[DFT-PBEsol] TiNb2Ru4Al [R-3m], neutral Ru-on-Al antisite, 32-atom cell, from the pure elements: ΔEf = 2.61 eV
[MS-PBEl] Mg3Ir2RhSn3 [P-62m], neutral Ir vacancy, 27-atom cell, from the pure elements (remark: doubtful: it includes the strain energy of another functional's geometry): ΔEf = 1.24 eV
[r²SCAN+rVV10] monoclinic MnAuO₃ [P2₁/m, no. 11], neutral interstitial gold, 30-atom cell, μi = μi(pure element) (remark: not the ground state): ΔEf = 3.71 eV
[DFT (LDA)] beta-PtO₂ [Pnnm, no. 58], neutral hydrogen interstitial, supercell size: 24 atoms, chemical potential limit: O-rich (remark: doubtful: it includes the strain energy of another functional's geometry): ΔEf = -0.83 eV
[r²SCAN+SOC] tetragonal Ca₂Au₃Zn₄Al [P4̄m2, no. 115], neutral aluminum-on-gold antisite (8-fold site), 30-atom cell, μi = μi(pure element) (remark: doubtful: it includes the strain energy of another functional's geometry): ΔEf = 0.54 eV
[DFT-PBEsol] monoclinic La₂HfZrPt₂ [C2/c, no. 15], neutral platinum-on-hafnium antisite, 24-atom cell, μi = μi(pure element): ΔEf = -0.05 eV
[MACE-MPA-0 (machine-learned potential)] In7As2Sb5 [C2/m], neutral In vacancy (site 1 of 4), 42-atom cell, from the pure elements: ΔEf = 0.58 eV
[DFT-PBEsol] hexagonal Hf₄SnAsN₂ [P6̄m2, no. 187], neutral nitrogen vacancy, 32-atom cell, μi = μi(pure element) (remark: doubtful): ΔEf = 4.12 eV
[DFT-r2SCAN] trigonal WMoPtAl₉ [P312, no. 149], neutral aluminum vacancy (site 3 of 4), 36-atom cell, μi = μi(pure element): ΔEf = 1.91 eV
[DFT-HSE06] rhombohedral Sc₃ZrCo₈ [R3m, no. 160], neutral cobalt vacancy (site 2 of 4), 36-atom cell, μi = μi(pure element) (remark: doubtful: it includes the strain energy of another functional's geometry): ΔEf = 0.95 eV
[DFT-HSE06] rhombohedral BeHg₆Te₇ [R3, no. 146], neutral copper interstitial, 28-atom cell, μi = μi(pure element) (remark: doubtful: it includes the strain energy of another functional's geometry): ΔEf = 1.39 eV
[vdW-DF3-opt2] rhombohedral Sc₄IrPt₂Zn [R3̄m, no. 166], neutral scandium-on-platinum antisite, 32-atom cell, μi = μi(pure element) (remark: doubtful: it includes the strain energy of another functional's geometry): ΔEf = 3.08 eV